First-principles data

TlLi₃F₆ [P-3c1] | HSE | calculated band-gap energy: 5.56 eV
SnAlCa [P-6m2] | r²SCAN | ρ: 3.90 g cm⁻³ | E_coh per atom: 3.43 eV per atom | density of states at the Fermi energy: 0.264 per eV per atom
Hg2O [P21/m] | rev-vdW-DF2 | mean atomic volume: 23.0 A^3/atom
sodium hexachlorohafnate (Na₂HfCl₆) [P-31m] | r²SCAN+rVV10 | net spin moment: 0.00 Bohr magnetons per atom
BiCs₂Br₅ [Pnma] | r²SCAN+rVV10 | net spin moment: 0.00 Bohr magnetons per atom
Ag₃TeSe₃Cl [R3m] | r²SCAN+rVV10 | ρ: 5.48 g cm⁻³ | signed distance to the hull of all other phases (positive above): 32 meV atom⁻¹ | E_coh per atom: 2.88 eV per atom
PtPdCa₂ [Fm-3m] | GGA-PBEsol | e-ph-limited resistivity at 300 K, minimised over current direction: 9.53 micro-ohm cm | maximum-to-minimum directional resistivity ratio: 1.00 | ρph(77 K) from Ziman's resistivity formula: 1.98 micro-ohm cm | temperature coefficient of the phonon-limited resistivity at 300 K: 0.35 % per K | Drude relaxation time at 300 K: 40.7 fs | plasma frequency (PBEsol): 3.55 eV
SnMg₂GeP₄ [I-42m] | HSE | calculated smallest direct band-gap energy Eg,dir: 1.27 eV
LiBe₂BO₃F₂ [Ccc2] | r²SCAN | mean atomic volume: 12.8 A^3/atom
SbTeBr [Pnma] | r²SCAN+rVV10 | lowest optical phonon frequency at Γ: 21 1/cm | wavenumber of the highest vibrational mode at the Brillouin zone center with TO–LO splitting: 180 1/cm | mean polar phonon frequency: 49 1/cm
RaTeI [C2/m] | r²SCAN+rVV10 with independent particles and HSE06's gap, at long wavelengths | zero-frequency birefringence at the independent-particle level: 0.626 | zero-frequency IPA refractive index n(0): 2.68
Mo₂ZnLi₂N₄ [R-3m], temperature: 300 | Boltzmann equation in r²SCAN | directionally averaged lattice thermal conductivity κL at 300 K from the r2SCAN phonon BTE: 16.28 W/m-K | worst-direction phonon thermal conductivity kph at 300 K (Boltzmann transport, r2SCAN): 3.23 W/m-K | highest-to-lowest directional ratio of lattice thermal conductivity κl at 300 K obtained by solving the BTE with r2SCAN force constants: 7.06 | mean relative phonon linewidth at 300 K (BTE, r2SCAN): 0.9 % | coherence fraction κC/(κP + κC) at 300 K from r2SCAN BTE calculations: 1 %
Hf₃NaN₄ [R-3m], element: Na | PET-MAD, harmonic (on a structure that the potential relaxed and DFT didn't) | minimum optical mode frequency at Γ from a machine-learning force field (MLFF, imaginary modes negative): 59 1/cm | MLIP highest zone-center phonon frequency without the non-analytical correction: 594 1/cm | minimum phonon frequency over cell-doubling q-points with a machine-learned interatomic potential (negative values denote imaginary frequencies): 29 1/cm | frequency of the most unstable phonon mode with a machine-learned interatomic potential (negative, or 0 if all modes are stable): 0 1/cm | highest phonon frequency from a machine-learned interatomic potential: 641 1/cm | average phonon frequency from a machine-learning interatomic potential: 316 1/cm
GeSb₂Se₃S [R3m] | r²SCAN+rVV10 | formation energy per atom: -0.23 eV per atom
Na₃SbO₃ [I-43m] | DD-r²SCANH with spin-orbit coupling | minimum direct energy gap less the fundamental gap with the dielectric-dependent hybrid DD-r²SCANH: 0.04 eV
AgMgInI6 [R3] | r²SCAN+rVV10 | mean atomic volume: 35.2 A^3/atom
Th₃La [Pm-3m] | PBEsol, at 300 K with vibrations | vibrationally corrected PBEsol equilibrium volume at 300 K: 30.98 A^3/atom
Lu₂CaC₆ [I4/mmm] | r²SCAN | lightness in CIE L*a*b* colour space: 88 | smallest principal plasma frequency ħω_p: 4.61 eV
ScHgCsSe₃ [P2₁/m] | r²SCAN, of the electrons alone, at long wavelengths | n_max − n_min: 0.644 | refractive index: 2.513
CdLiP [Pnma] | HSE | net spin moment: 0.00 Bohr magnetons per atom
Ta4PTe4 [P4/mcc] | GGA-PBEsol | net spin moment: 0.00 Bohr magnetons per atom
SrNiSb [P-6m2], compare: mixture | PBEsol against the same mixture | PBEsol decomposition energy ΔE_decomp (compound minus competing-phase mixture): 31 meV atom⁻¹
BeNbB [I4₁md] | r²SCAN, quasi-harmonic to first order | r²SCAN orientation-averaged coefficient of linear thermal expansion at 300 K: 5.4 ×10⁻⁶ K⁻¹ | linear thermal expansivity α averaged from 300 K to 1000 K using the r2SCAN meta-GGA: 7.1 ×10⁻⁶ K⁻¹ | r2SCAN Grüneisen parameter γ at 300 K: 1.41 | isochoric temperature derivative of pressure at 300 K from r2SCAN: 3.72 MPa/K
Re₂Ca₃N₆ [I4/mmm] | GGA-PBEsol | net spin moment: 0.00 Bohr magnetons per atom